Calculated properties

compound & symmetry & system & method & VBM depth below vacuum [eV] & expt. \\
\hline
(1 1 0)-oriented cubic AlN surface & F$\bar{4}$3m & 9.3 Å thin film & LDA & 5.82 & AlN (P63mc): ionisation energy = 9.5 eV (air-exposed epitaxial film, unchanged after sputter and anneal, synchrotron ARUPS) \\